C7H11O15S2Sc3 (P-1, no. 2) / r2SCAN+rVV10 shifted to the HSE06 gap / refractive index at 589 nm in a direction 30° from the a axis: 1.64 / n (λ = 589 nm, E nearly ⊥ ab): 1.82 / index of refraction at 33° to the b-axis for a wavelength of 589 nm: 1.82